First-principles data

Q: What does DFT-r2SCAN give for orthorhombic CaRu$_{2}$Sb$_{3}$ (Cmcm)?
A: The calculated band gap is 0.00 eV.